ZrAgAl [P-6m2], -1.5% uniaxial strain along [0001]
functional: r2SCAN meta-GGA
lowest optical phonon frequency at Γ (imaginary shown as negative): 110.4 cm^-1